DFT results

Task: estimate the r²SCAN+rVV10 result for orthorhombic SeTe (space group Fddd).
Answer: Te 5s electron count per atom (filled states) 1.9, occupied Te 5s band centre relative to the VBM -11.23 eV, Te 5p electron count per atom (filled states) 3.9, occupied Te 5p band centre relative to the VBM -2.87 eV, Se 4p electron count per atom (filled states) 4.3 and occupied Se 4p band centre relative to the VBM -3.18 eV

Task: estimate the r²SCAN+rVV10 result for Ag2BiAsTe4 (space group P2/m).
Answer: mean Bader atomic volume of silver 20.7 Å^3, mean Bader atomic volume of bismuth 25.8 Å^3, mean Bader atomic volume of arsenic 21.8 Å^3 and mean Bader atomic volume of tellurium 32.1 Å^3

Q: What does r²SCAN give for Ba5Al9 (space group R-3m)?
A: The modulus of rigidity (G) is 30.0 GPa, the Young's modulus (Y) is 71.6 GPa, the ν is 0.19, the density is 3.94 g/cm3, the bulk modulus is 39.0 GPa and the universal anisotropy index (5G_V/G_R + K_V/K_R − 6) is 0.21.

Task: estimate the r²SCAN result for Ti3MoGa (space group Cmcm).
Answer: mean Bader atomic volume of titanium 12.4 Å^3, mean Bader atomic volume of molybdenum 22.4 Å^3 and mean Bader atomic volume of gallium 19.3 Å^3